Calculated properties

[r2SCAN-D4/SMD//B3LYP-D4 with no outer waters] the aqueous conversion of [B(C6H6O7)(OH)(H2O)] (tetrahedral, singlet, ligand bound by 1 alcohol O and 1 carboxyl O, protonated at carboxyl O ×2) to [B(C6H6O7)(OH)] (trigonal planar, singlet, ligand bound by 1 alcohol O and 1 carboxyl O, protonated at carboxyl O ×2), balanced by liquid water; ligand, in any protonation state: citrate (remark: not checked against measurements): standard Gibbs energy change at 25 °C = -8.8 kJ mol⁻¹
[PBEsol ΔSCF on r2SCAN+rVV10 geometries] pristine α-Al2O3(0001), C atom (bonded to H, C and S; C-C 1.39 Å, C-S 1.70 Å) of intact adsorbed thiophene, at a coverage of 0.73/nm² (remark: its lab check passed, but had no case like this): C 1s core ionization energy (relative to the vacuum level of the surface with no adsorbate, calibrated using one experimental peak) = 290.99 eV
[PBEsol on r2SCAN+rVV10 geometries] ferroelectric Pca2_1 HfO2(111) film sandwiched between W-terminated WN(0001) electrodes under short-circuit conditions, monodomain ferroelectric 6 cation layers thick, NiAs-phase WN strained to be commensurate with it, sharp interfaces, zero of polarization at cubic fluorite (remark: the same calculation in HSE06 missed its lab check; the electrode is strained by up to 5.0%): n-type SBH (polarization away from the interface) = 1.38 eV, EC − EF at the interface that the polarisation points towards = 2.04 eV, depth of the valence-band maximum below the electrode Fermi level (P away from the interface) = 2.98 eV, EF − EV at the interface that the polarisation points towards = 2.32 eV
[RPBE] a single Mo adatom on Cu(111) under 3% of biaxial tension (remark: the same calculation in r2SCAN+rVV10 missed its lab check on metal adatoms): adsorption energy relative to the free atom (negative = bound) = -1.961 eV
[r2SCAN+rVV10 on r2SCAN geometries] HBr/Si(100) at a coverage of 5.1 HBr per nm² (starting from the clean p(2×2) buckled-dimer surface), recoil ejection of Br from the surface, 1.18 nm² slab at 0 K, outermost Br launched along the outward normal, 1 bond to substrate Si (remark: the same calculation in r2SCAN missed its lab check on differences between elements' cohesive energies): vertical dissociation energy for removing a neutral bromine atom at fixed geometry = 3.83 eV
[r²SCAN] InGaZnO4 with an amorphous structure, O atom (bonded to 2 In and 1 Ga; 3.38 Å from the defect) at interstitial H (charge -1; as H on metal; nearest metals In at 1.9 Å, In at 1.9 Å, Ga at 2.8 Å, Ga at 2.8 Å and Zn at 3.2 Å) (remark: such values missed their lab check; a learned potential made the glass; usually not the lowest form at this charge; includes a lasting rearrangement of the glass): ¹⁷O NMR quadrupolar coupling parameter C_Q = 4.22 MHz, quadrupolar asymmetry = 0.21
[RPBE//rev-vdW-DF2] reaction Al(N(CH3)2)3I* → Al(N(CH3)2)2I* + N(CH3)2* on Al-terminated θ-CuAl2(001) (remark: DFT didn't follow the whole path): activation barrier relative to the adsorbed reactant = 0.52 eV
[transition-state theory on r2SCAN+rVV10] bare W(110) surface, reaction [C4H7O]* + HfCp(NMe2)3 → NMe2* + [C4H7O]Hf(C5H5)(NMe2)2* (HfCp(NMe2)3 = (cyclopentadienyl)tris(dimethylamido)hafnium) at a full inhibitor layer of butanal (bound by butanal → C4H7O* + ½ H2; 4.0 per nm²), 1.48 nm² surface unit cell, gas-phase pressure of 10 Pa (remark: not checked against measurements; from a constrained structure, not a true saddle; the final products' energy is unknown; with estimated vibrations): log10 of the net rate per site in s⁻¹ at 150 °C, ignoring competing reactions = -50.8, log10 of the net rate per site in s⁻¹ at 250 °C, ignoring competing reactions = -42.4, log10 of the net rate per site in s⁻¹ at 350 °C, ignoring competing reactions = -36.7
[CCSD(T)//ωB97X-D3(BJ)] the gas-phase ion-pair formation e⁻ + IrMe2 → IrMe⁺ + CH3⁻ + e⁻ (remark: not checked against measurements): thermodynamic threshold energy at 0 K = 10.88 eV
[transition-state theory on r2SCAN+rVV10] bare Mo(110) surface, H2O adsorbed on a full inhibitor layer of acetylacetone (enol) (bound by Hacac → C5H7O2* + ½ H2; 3.3 per nm²), 1.54 nm² surface unit cell, gas-phase pressure of 10 Pa (remark: this method missed its lab check on layers' densities and losses; includes a rearrangement of the surface; the reference surface relaxed to a lower form): lg θeq for molecular adsorption at 250 °C, with no reactions considered = -10.2
[transition-state theory on r2SCAN+rVV10] amorphous Si3N4 surface with 4.3 F atoms and 4.3 NH groups per nm², MoF6 adsorbed, 1.16 nm² surface unit cell, gas-phase pressure of 10 Pa (remark: not checked against measurements; one patch of a glass that a learned potential made; the slab has a lower form): lg θeq for molecular adsorption at 250 °C, with no reactions considered = -8.5
[ωB97M-V/SMD//B3LYP-D4] Ge-Si cleavage by aqueous HF/CH3COOH in a Ge(SiH3)(OH)2-SiH3 cluster representing SiGe, microsolvated by 3 additional H2O, c(preassociated etchant) = 1 mol/L, competing associative path, not the lowest path found (remark: this method missed its lab check; rough, as a constrained structure stands in for a saddle; ωB97M-V's barriers for Ge and SiGe are far above those from measured etch rates): Gibbs energy of activation at 25 °C taken as the largest increase from the reactants or any preceding minimum = 146.4 kJ mol⁻¹
[rev-vdW-DF2//r2SCAN+rVV10] δ-ZnCl2(100), reaction Zn* + 2 Cl* + N2H4(g) → Zn vacancy + ZnCl2(N2H4)(g) at a top Zn atom (originally bonded to 4 Cl), 1.82 nm² cell (remark: not checked against measurements): overall reaction energy per atom removed = 1.30 eV
[r2SCAN-D4//ωB97X-D3(BJ)] gaseous NiHCp (remark: the singlet is spin-contaminated, so the true gap may be twice this): singlet–triplet gap (ES − ET) = 28.4 kJ mol⁻¹
[harmonic transition-state theory on RPBE//rev-vdW-DF2] decomposition of surface-bound CH3C(O)CHCCH2 to surface-bound CH3C(CH)O and CH2C on silicon-terminated NiSi2(111): 200 °C forward rate constant, log10(k/s⁻¹) = -1.0, 300 °C forward rate constant, log10(k/s⁻¹) = 1.5, 400 °C forward rate constant, log10(k/s⁻¹) = 3.3, log10 of the reverse rate coefficient in s⁻¹ per surface site at 300 °C, for unit coverages of the reacting species = 5.0, log10 γ at 300 °C, γ = reaction probability per gas-surface collision = -5.8
[r2SCAN+rVV10//rev-vdW-DF2] elementary step CH3C* → CH2C* + H* on the Si-terminated (011) surface of IrSi (axes b < a < c) (remark: the same calculation in rev-vdW-DF2 missed its lab check): activation barrier relative to the adsorbed reactant = 0.56 eV
[optB88-vdW//rev-vdW-DF2] decomposition of adsorbed Mo(CO)3 to adsorbed Mo(CO)2 and CO over the Mo/N-terminated (001) surface of β-Mo2N (remark: this method puts whole depositions too far uphill; the surface itself rearranges): reaction energy at infinite separation of the adsorbed species = -0.58 eV
[PBEsol ΔSCF on r2SCAN+rVV10 geometries] α-cristobalite SiO2(101) with 4.9 single silanols per nm², surface O atom (bonded to Si, and to Hf of the adsorbate; 0.3 Å below the adsorbate-free surface's top heavy atom) beside the adsorbed product of the step O-Hf(NEtMe)3* + MeNH2 → O-Hf(NHMe)(NEtMe)2* + HNEtMe (earlier: Hf(NEtMe)4 binds at O-H and loses NEtMe as HNEtMe), coverage 0.61 per nm² (remark: its lab check passed, but had no case like this; the product may have lower forms): O 1s core ionization energy (relative to the vacuum level of the surface with no adsorbate, calibrated using one experimental peak) = 536.37 eV, binding energy offset of the oxygen 1s photoemission peak from the substrate's own peak = -1.57 eV
[RPBE//rev-vdW-DF2] SiH2OC(CF3)(CHC(CF3)(O)) adsorbate on Rh(211) (remark: the same calculation in rev-vdW-DF2 missed its lab check; some starts fell apart, so it may be short-lived): ΔE_form against gas-phase H2O, CH4, SiH4, HF and H2 = 10.57 eV
[transition-state theory on r2SCAN+rVV10] clean AlN(000-1)-(2×2) with Al adatoms, reaction NH3(g) → NH2* + H* (dissociative adsorption; NH2 goes to the Al adatom and H to the N rest atom) at an adatom and the nearest rest atom (bare Al and bare N), in-plane supercell area 1.00 nm² (remark: this method missed its lab check on barriers): log10 k (s⁻¹) for barrier crossing from the adsorbed state, 1100 °C = 10.6, log10 k (s⁻¹) for barrier crossing from the adsorbed state, 1350 °C = 10.8, log10 k (s⁻¹) for barrier crossing from the adsorbed state, 1600 °C = 10.9
[DLPNO-CCSD(T)/CBS//B3LYP-D4 plus ωB97M-V/SMD solvation] the aqueous cleavage of the Si-Si bond of SiH2(OH)-Si(OH)3 (a cluster model of silicon) by water, 3 further explicit waters, in pure water, associative path (remark: this method missed its lab check): Gibbs energy ΔG of the post-reactive complex relative to the reactants at infinite separation (25 °C) = -108.0 kJ mol⁻¹
[ωB97M-V//ωB97X-D3(BJ)] gas-phase dipolar dissociation H2NCH2CH2NH2 + e⁻ → NH2CH2CH2⁺ (rearranged) + NH2⁻ + e⁻, parent molecule: ethylenediamine (remark: not checked against measurements): thermodynamic threshold energy at 0 K = 8.17 eV
[ωB97M-V//ωB97X-D3(BJ)] gaseous TaCl2, name: tantalum dichloride (remark: a ground state's spin is unsure): weight of Ta-centered 6s orbitals in the relaxed anion's excess-electron orbital = 63 %, weight of Ta-centered 5d orbitals in the relaxed anion's excess-electron orbital = 34 %, RMS orbital radius of the additional electron in the relaxed negative ion = 2.1 angstrom
[rev-vdW-DF2] reaction Ni(acac)2* → Ni(CH3C(O)CC(CH3)O)(acac)* + H* on Al/Ni-terminated NiAl(110) precovered with 1.8 acac per nm², 1.64 nm² cell, acac: acetylacetonate: TS C···H distance (bond cleavage) = 1.61 angstrom, TS imaginary mode frequency with a frozen slab (absolute value) = 875 cm-1, q_ads(TS), net Bader charge = -1.86 e, ZPE correction to the forward barrier = -0.17 eV
[r2SCAN-D4//ωB97X-D3(BJ)] gas-phase dissociative electron attachment e⁻ + Rh(Me-amd)2 → Rh(Me-amd) + Me-amd⁻, Me-amd: N,N'-dimethylacetamidinato (remark: not checked against measurements; a ground state's spin is unsure): thermodynamic threshold energy at 0 K = 2.55 eV
[HSE06 ΔSCF] Al2O3/GaN(0001), O atom (bonded to 3 Al at 1.72 to 2.00 Å; 1.9 Å from the defect's centre; 2.9 Å into the amorphous Al2O3 from the interface at the N face (000-1) of GaN) at interstitial H (charge +1; 3.5 Å into the amorphous Al2O3 from the interface at the N face (000-1) of GaN) in a stack (remark: atoms' shifts narrowly missed their lab check; one small model of the interface; the glass has partly ordered; includes a wider rearrangement of the stack): O 1s core-level shift with respect to the mean binding energy in the interior of a-Al2O3 without the defect = 0.69 eV
[ωB97M-V//ωB97X-D3(BJ)] gas-phase fragmentation [RuO2H]⁺ (rearranged structure) → [RuO2]⁺ + H (remark: not checked against measurements; unsure, as CCSD(T) disagrees): 0 K dissociation energy = 3.84 eV
[RPBE//rev-vdW-DF2] reaction of adsorbed cyclo[CCCH2CH2CCHCH2CH] with adsorbed O to adsorbed cyclo[CCCH2CH2CCCH2CH] and OH on Ir(111): energy barrier measured from the isolated adsorbed reactants = 1.45 eV
[ωB97M-V//ωB97X-D3(BJ)] breakup of the free negative ion OsO3F2⁻ into OsO2F2 and O⁻ fragments (remark: not checked against measurements; far from the other functionals): 0 K dissociation energy = 5.75 eV
[PBEsol] SrTiO3–CaZrO3 perovskite superlattice with (110) orientation, 1 and 1 cation planes in turn, stress-free, space group Ccc2 (remark: not checked against measurements): wavenumber of the lowest-lying optic mode at the Brillouin-zone centre (40-atom cell, no LO–TO splitting) = 68 cm-1, highest zone-centre optical phonon frequency in the 40-atom cell without LO-TO splitting = 799 cm-1
[r2SCAN+rVV10] SiMe3(NMe2) adsorbed on Si0.5Ge0.5(100), with OH on each dimer's Si and H on its Ge, on alternate sides of the row, coverage 0.82 per nm², intact (remark: one random arrangement of the alloy): minimum H-bond length, surface O-H···N (H···acceptor distance) = 1.64 angstrom, largest change in silicon-nitrogen bond length on adsorption = 0.032 angstrom, largest change in carbon-nitrogen bond length on adsorption = 0.015 angstrom, largest change in silicon-carbon bond length on adsorption = -0.013 angstrom
[ωB97M-V//ωB97X-D3(BJ)] gaseous Au(NH3), name: amminegold (remark: not checked against measurements; unsure, as CCSD(T) disagrees): EA (adiabatic, anion made up of loosely associated fragments) = 1.70 eV, anion VDE (anion is a weakly bound complex of fragments) = 2.13 eV